{"compound": "OH-terminated α-cristobalite SiO2(101) bearing 4.9 single Si–OH groups per square nanometer", "system": "O atom (in Cl2H2O2W; bonded to H and W; accepting an H bond from O; one of 2 alike) of the adsorbed product of the step O-WCl3(OH)* + H2O → O-WCl2(OH)2* + HCl (earlier: WCl5 binds at O-H and loses Cl as HCl, then H2O replaces the grafted group's Cl with OH, releasing HCl), surface concentration Γ = 0.61 nm⁻²", "method": "HSE06 ΔSCF on r2SCAN+rVV10 geometries", "remark": "its lab check passed, but had no case like this; the product may have lower forms", "O 1s binding energy (referenced to the vacuum level of the adsorbate-free surface, calibrated to one measured line) [eV]": 537.88, "O 1s BE shift from the substrate signal [eV]": -0.08}
{"compound": "pristine surface of amorphous Al2O3", "system": "surface O atom (bonded to H and 2 Al; donating an H bond to O; 0.2 Å below the adsorbate-free surface's top heavy atom) beside reacted EtOH (split into C2H5O (on Al) and H (on O)), surface concentration Γ = 0.90 nm⁻²", "method": "PBEsol ΔSCF on r2SCAN+rVV10 geometries", "remark": "one small patch, and a learned potential made the glass; other products may be lower", "O 1s binding energy (referenced to the vacuum level of the adsorbate-free surface, calibrated to one measured line) [eV]": 537.59, "O 1s BE shift from the substrate signal [eV]": 0.70}
{"compound": "fluorinated (-111) surface of monoclinic HfO2 with 18.3 F atoms per nm²", "system": "O atom (bonded to C, and to Hf of the surface) of intact adsorbed CoCp(CO)2, surface concentration Γ = 0.76 nm⁻²", "method": "PBEsol ΔSCF on r2SCAN+rVV10 geometries", "remark": "its lab check passed, but had no case like this; the surface is metastable, as it has a lower form; a bond of the surface opens", "O 1s binding energy (referenced to the vacuum level of the adsorbate-free surface, calibrated to one measured line) [eV]": 539.61, "O 1s BE shift from the substrate signal [eV]": 1.78}
{"compound": "OH-terminated anatase TiO2(001) (4.7 terminal OH nm⁻²)", "system": "surface O atom (bonded to 2 Ti, and to Ti of the adsorbate; 1.1 Å below the adsorbate-free surface's top heavy atom) beside the adsorbed product of the step O-H* + Ti(OMe)4 → O-Ti(OMe)3* + MeOH, surface concentration Γ = 0.78 nm⁻²", "method": "HSE06 ΔSCF on r2SCAN+rVV10 geometries", "remark": "its lab check passed, but had no case like this; the real surface's full reconstruction is left out; the product may have lower forms", "O 1s binding energy (referenced to the vacuum level of the adsorbate-free surface, calibrated to one measured line) [eV]": 535.35, "O 1s BE shift from the substrate signal [eV]": -0.41}
{"compound": "hydroxylated (-111) surface of monoclinic ZrO2 with 4.5 bridging OH groups per nm²", "system": "surface O atom (bonded to H and Zr, and to Al of the adsorbate; 0.9 Å above the adsorbate-free surface's top heavy atom) beside intact adsorbed AlEt3, surface concentration Γ = 0.75 nm⁻²", "method": "r2SCAN ΔSCF on r2SCAN+rVV10 geometries", "remark": "its lab check passed, but had no case like this; a bond of the surface opens", "O 1s binding energy (referenced to the vacuum level of the adsorbate-free surface, calibrated to one measured line) [eV]": 536.47, "O 1s BE shift from the substrate signal [eV]": 1.81, "O 1s BE shift from the substrate line (initial-state part only) [eV]": 0.46, "final-state component of the O 1s CLS (referenced to the substrate line) [eV]": 1.35}
{"compound": "hydroxylated wurtzite ZnO(0001), with 5.6 bridging OH per nm²", "system": "surface O atom (bonded to Zn, and to Si of the adsorbate; accepting an H bond from O; 0.7 Å above the adsorbate-free surface's top heavy atom) beside reacted Si2Cl6 (split into Cl5Si2 (on O) and Cl (on Zn)), coverage 0.92 per nm²", "method": "HSE06 ΔSCF on r2SCAN+rVV10 geometries", "remark": "its lab check passed, but had no case like this; the slab has an unscreened polarization field; the slab's own field lowers the top's lines by roughly 0.2 eV against the substrate's; other products may be lower", "O 1s binding energy (referenced to the vacuum level of the adsorbate-free surface, calibrated to one measured line) [eV]": 534.11, "O 1s BE shift from the substrate signal [eV]": 0.99}
{"compound": "(010)-oriented β-Ga2O3 with a hydroxylated surface (terminal OH: 5.8 × 10¹⁴ cm⁻², bridging OH: 5.8 × 10¹⁴ cm⁻²)", "system": "O atom (in C4H13N2OSn; bonded to H and Sn, and to Ga of the surface) of the adsorbed product of the step O-Sn(NMe2)3* + H2O → O-Sn(NMe2)2(OH)* + HNMe2 (earlier: Sn(NMe2)4 binds at O-H and loses NMe2 as HNMe2), surface concentration Γ = 0.73 nm⁻²", "method": "HSE06 ΔSCF on r2SCAN+rVV10 geometries", "remark": "its lab check passed, but had no case like this; the product may have lower forms", "O 1s binding energy (referenced to the vacuum level of the adsorbate-free surface, calibrated to one measured line) [eV]": 536.73, "O 1s BE shift from the substrate signal [eV]": 0.97}